formula, space group, system, theory, remark, result
tetragonal N1 Ti2, #136, "H bound to the Ti vacancy, H coordination: 3 Ti + 1 N, incl. E_f of the Ti vacancy, μ_H from H2(g), μ_Ti from elemental Ti", r²SCAN+rVV10 on rescaled r²SCAN geometries, not checked against measurements, solution energy without ZPE correction 3.08 eV; ZPE-corrected solution energy (ZPE from r2SCAN) 3.12 eV
Ir, Fm-3m, "He trapped at a vacancy, He next to 12 Ir, including the vacancy's formation, He taken from He gas", r²SCAN+rVV10 on rescaled r²SCAN geometries, not checked against measurements, solution energy without ZPE correction 3.32 eV; ZPE-corrected solution energy (ZPE from r2SCAN) 3.42 eV
orthorhombic Mo1 N1, #62, Al_i defect, PBEsol on r²SCAN geometries, "not checked against measurements; the perfect host can distort, which makes this less sure", solution energy of Al relative to bulk Al 6.52 eV
hexagonal Si3 Ti5, #193, Ag_i defect, r2SCAN, not checked against measurements; it pushes an atom of Si off its site, solution energy of Ag relative to bulk Ag 2.58 eV
hexagonal B2 Zr1, #191, "Mo_Zr defect, rich limits from the elemental reference phases or the onset of spontaneous vacancy formation, neglecting secondary compound phases", PBEsol on r²SCAN geometries, not checked against measurements; may not be converged with the cell's size, "Mo impurity formation energy in the Zr-rich limit, referenced to bulk Mo 2.39 eV; Mo impurity formation energy in the B-rich limit, referenced to bulk Mo -0.86 eV"
added Ag atom in a-Cu50Zr50, -, "relaxed from the largest voids, site-averaged", RPBE on r²SCAN geometries, not checked against measurements; a learned potential made the glass, solution energy relative to bulk Ag 0.52 eV
Si36O75H6 model of amorphous SiO2 with a 1:6 OH-to-Si ratio, -, "one Kr atom, most favorable site in one cell, center to nearest glass atom 3.16 Å before insertion, shortest contact after insertion 3.23 Å for Kr–O", PBE0-D3(BJ) on r²SCAN+rVV10 geometries, not checked against measurements; the glass is a bond-switching model, "incorporation energy E_inc (free-gas reference, negative means bound) -0.18 eV"
cubic N1 Zr1, #225, "Pt_N defect, rich limits from the elemental reference phases or the onset of spontaneous vacancy formation, neglecting secondary compound phases", PBEsol on r²SCAN geometries, not checked against measurements, "Pt impurity formation energy in the Zr-rich limit, referenced to bulk Pt 2.51 eV; Pt impurity formation energy in the N-rich limit, referenced to bulk Pt 5.48 eV"
HfC, Fm-3m, Cu on C's site, PBEsol on r²SCAN geometries, not checked against measurements, solution energy of Cu relative to bulk Cu and diamond 3.33 eV
porous organosilica glass (SiCOH) with Me/Si = 2/3 (simulation cell: Si27C18O45H54), -, "one HCl molecule, most favorable site in one cell, center to nearest glass atom 2.74 Å before insertion, shortest contact after insertion 1.79 Å for H–O", r²SCAN on r²SCAN+rVV10 geometries, not checked against measurements; the glass is a bond-switching model, "incorporation energy E_inc (free-gas reference, negative means bound) -0.27 eV"
added Ca atom in a-SiO2, -, "q = +2, midgap Fermi level, mean over the most stable site in each supercell", DD-PBE0 on r²SCAN geometries, not checked against measurements; a learned potential made the glass, E_sol vs. isolated Ca atom -4.86 eV
added Sn atom in a-TiN, -, "relaxed from the largest voids, site-averaged", r2SCAN, not checked against measurements; a learned potential made the glass; the glass settled further at some sites, solution energy relative to bulk Sn 1.41 eV